Computed values

With RPBE ΔSCF on r²SCAN+rVV10 geometries, we obtain for a surface Ir atom (bonded to H and 9 Ir, and to N of the adsorbate; 0.1 Å above the adsorbate-free surface's top heavy atom) beside the adsorbed product of the step NMe2* → MeN=CH2* + H* (earlier: NMe2 is adsorbed alone) on clean (111) surface of iridium (adsorbate coverage of 0.98 per nm²) (remark: its lab check passed, but had no case like this; the product may have lower forms) an EB(Ir 4f7/2) (EF = 0, calibrated to one experimental line) of 60.66 eV and an iridium 4f7/2 core-electron binding energy shift (ΔCEBE) from the same level in the substrate of -0.14 eV.